First-principles data

* Ca4N2Se (space group Cmcm): GGA-PBEsol theoretical min. direct gap 1.057 eV